Simulation summary

crystal; case; theory; remark; reaction energy before product desorption, relative to the separated reactants [eV]
tungsten (110) surface with an ordered (2×1) oxygen adlayer in three-fold hollows at half-monolayer coverage; "reaction Ru(tmm)(CO)3 → C7H5O3Ru* + H* (by C-H scission, on the surface's metal atoms; Ru(tmm)(CO)3 = tricarbonyl(trimethylenemethane)ruthenium), 1.13 nm² supercell"; optB88-vdW//r2SCAN+rVV10; not checked against measurements; -0.92